{"formula": "Hg3Zn2Te5", "sg": "Imm2", "xc": "PET-OMAD-S (machine-learned potential)", "softest optical mode frequency at q = 0 (negative if unstable) [cm⁻¹]": 13.92}
{"formula": "CrPt3", "sg": "P63/mmc, no. 194", "xc": "DFT (PBEsol)", "electronic density of states near the Fermi level (within about 0.4 eV) [states/eV per atom]": 1.290, "spin polarisation near the Fermi level [%]": 53.89, "modulus of rigidity (Hill average) [GPa]": 81.59, "VRH Young's modulus [GPa]": 221.8, "elastic stiffness constant C11 [GPa]": 420.0, "elastic stiffness constant C12 [GPa]": 191.3}
{"formula": "Ga4B2N4AsP", "sg": "Cm", "xc": "hybrid DFT (HSE06)", "effective mass of electrons [m_0]": 0.33}
{"formula": "(1 0 0)-oriented NpAl4 surface", "sg": "Imma, no. 74", "case": "4.4 Å thick", "xc": "SOGGA", "remark": "not the ground state; doubtful: it includes the strain energy of another functional's geometry", "surface formation energy [J/m2]": 1.6}
{"formula": "Ba4LaRu3O12", "sg": "C2/m, no. 12", "xc": "r²SCAN+rVV10", "electronic density of states near the Fermi level (within about 0.4 eV) [states/eV per atom]": 0.315, "spin polarisation near the Fermi level [%]": -31.50, "highest spin moment of any atom [μB]": 1.399}
{"formula": "Rb2LiInF6", "sg": "Fm-3m, no. 225", "case": "barium substitutional on rubidium, 1-in-8 replacement", "xc": "MACE-MPA-0 (machine-learned potential)", "substitutional energy [eV]": -2.7}
{"formula": "Cd4S3Se", "sg": "C2/m", "case": "(010) surface, 3.9 Å film", "xc": "DFT (LDA)", "calculated energy band gap [eV]": 1.0}
{"formula": "Rb4Sn2Te9I", "sg": "Cm, no. 8", "case": "closely spaced dopants", "xc": "hybrid DFT (HSE06)", "calculated widest band gap in the vicinity of the Fermi level [eV]": 1.057, "calculated energy gap between occupied and unoccupied states [eV]": 1.057}